{"compound": "Rb3Sc2AlF12", "space_group": "P-1", "method": "NEVPT2", "vertical excitation energy to the ⁴T2 state of Cr(III) [eV]": 1.74, "Cr(III) ⁴T1(F) vertical excitation energy [eV]": 2.91}
{"compound": "Ba4Ga2TiTeO12", "space_group": "C2/m", "method": "NEVPT2", "vertical excitation energy to the ⁴T2 state of Cr(III) [eV]": 1.53, "Cr(III) ⁴T1(F) vertical excitation energy [eV]": 2.42}
{"compound": "Ba2Sc2O5", "space_group": "Pbcm", "method": "NEVPT2", "vertical excitation energy to the ⁴T2 state of Cr(III) [eV]": 1.73, "Cr(III) ⁴T1(F) vertical excitation energy [eV]": 2.73}
{"compound": "Ga2Mo3O12", "space_group": "R-3", "method": "NEVPT2", "vertical excitation energy to the ⁴T2 state of Cr(III) [eV]": 2.03, "Cr(III) ⁴T1(F) vertical excitation energy [eV]": 3.05}